Computed values

According to r2SCAN+rVV10, the band of the O-H stretch of hydrogen-bonded OH bonded to two Al (the lower in wavenumber of 2 such; one mode per cell) at the reacting site after the step O-H* + Hf(MeCp)2Me(OMe) → O-Hf(MeCp)2(OMe)* + CH4 on hydroxylated α-Al2O3(0001) with a bridging OH density of 15.3 nm⁻² (1.4 nm² cell) (remark: such values missed their lab check in r2SCAN+rVV10; the product may have lower forms; rough for a hydrogen-bonded group) has an anharmonic frequency (Morse estimate) of 3232 cm⁻¹.

According to r2SCAN+rVV10, the band of the O-H stretch of hydrogen-bonded OH bonded to two Hf (3 modes per cell) at the reacting site before the step O-H* + HfCl4 → O-HfCl3* + HCl on hydroxylated monoclinic HfO2(001), with 7.6 bridging OH per nm² (1.1 nm² cell) (remark: such values missed their lab check in r2SCAN+rVV10; rough for a hydrogen-bonded group) has an anharmonic frequency (Morse estimate) of 3210 cm⁻¹.

According to r2SCAN+rVV10, the band of the O-H stretch of hydrogen-bonded OH2 bonded to Ga (the 3rd highest in wavenumber of 5 such; one mode per cell) on GaN(0001) with 0.75 ML OH and 0.25 ML H2O on the top-layer Ga atoms (1.0 nm² cell) (remark: the slab has an unscreened polarization field; rough for a hydrogen-bonded group) has an anharmonic frequency (Morse estimate) of 2601 cm⁻¹.

According to r2SCAN+rVV10, the band of the N-H stretch of hydrogen-bonded NH bonded to two Si (mixed with the N-H stretch of weakly hydrogen-bonded NH bonded to two Si; one mode per cell) at the reacting site after the step Mo(CO)6 → Mo(CO)5* + CO on β-phase Si3N4 (0001) surface with areal densities of 6.0 NH2/nm² and 6.0 NH/nm² (1.5 nm² cell) (remark: such values missed their lab check in r2SCAN+rVV10; the product may have lower forms; rough for a hydrogen-bonded group) has an anharmonic frequency (Morse estimate) of 3304 cm⁻¹.

According to r2SCAN+rVV10, the band of the antisymmetric N-H stretch of hydrogen-bonded NH2 bonded to Al (one mode per cell) at the reacting site after the step N-H* + Hf(NMe2)4 → N-Hf(NMe2)3* + HNMe2 on NH2/H-terminated AlN(10-10) (one NH2 on each surface Al, one H on each surface N) (0.9 nm² cell) (remark: noisy force constants; the product may have lower forms; rough for a hydrogen-bonded group) has an anharmonic frequency (Morse estimate) of 3384 cm⁻¹.

According to r2SCAN+rVV10, the band of the O-H stretch of weakly hydrogen-bonded OH bonded to Si (one mode per cell) at the reacting site after the step O-H* + Si(nPr)Cl3 → O-Si(nPr)Cl2* + HCl on amorphous SiO2 surface model (OH coverage = 4.1 nm⁻²) (1.5 nm² cell) (remark: such values missed their lab check in r2SCAN+rVV10; one small patch, and a learned potential made the glass; the product may have lower forms; rough for a hydrogen-bonded group) has an anharmonic frequency (Morse estimate) of 3460 cm⁻¹.

According to r2SCAN+rVV10, the band of the O-H stretch of weakly hydrogen-bonded OH bonded to three Mg (3 modes per cell) at the reacting site after the step O-H* + SiMe3(NMe2) → O-SiMe3* + HNMe2 on hydroxylated MgO(111), with 13.1 bridging OH per nm² (0.9 nm² cell) (remark: such values missed their lab check in r2SCAN+rVV10; the product may have lower forms; rough for a hydrogen-bonded group) has an anharmonic frequency (Morse estimate) of 3752 cm⁻¹.